{"compound": "monoclinic HfO2", "space_group": "P21/c", "system": "interstitial Co, charge +3, spin 1, about Ci symmetry, nucleus: Hf with 7 O at 2.01 to 2.30 Å, 4.72 Å from the atom with the most spin, mean of 2 alike", "method": "DFT-HSE06", "remark": "hardly checked against measurements for such a metal; the isotropic part lacks core polarization", "¹⁷⁷Hf A-tensor eigenvalue of smallest magnitude [MHz]": 0.60, "¹⁷⁷Hf A-tensor eigenvalue of intermediate magnitude [MHz]": 0.63, "¹⁷⁷Hf A-tensor eigenvalue of largest magnitude [MHz]": 1.62}